Simulation summary

Nb2V5BeSiB4 (001) surface (P4/mcc)
functional: r2SCAN
surface energy: 3.08 J/m2